Calculated properties

r²SCAN shifted to the HSE06 gap run on Sr₂SnO(PO₄)₂ [C2/c, monoclinic] finished: long-wavelength refractive index = 1.71, electronic contribution to the dielectric constant = 2.93, index of refraction at 589 nm = 1.73, long-wavelength birefringence = 0.020, birefringence Δn at 589 nm = 0.021, constringence = 66